| formula | system | theory | remark | unrelaxed removal energy of neutral SiCl3 (all atoms fixed) [eV] |
|---|---|---|---|---|
| initially bare Si(100), with buckled dimers (p(2×2)), then modified (added HCl: 6.8 per nm²) | recoil ejection of SiCl3 from the surface, kick along the outward normal to the group SiCl3 as a whole, which has 1 Si-Si bond to the surface and whose Si lies 1.03 Å below the highest atom, 1.18 nm² cell at 0 K | r²SCAN+rVV10 on r²SCAN geometries | the same calculation in r2SCAN missed its lab check on differences between elements' cohesive energies | 3.24 |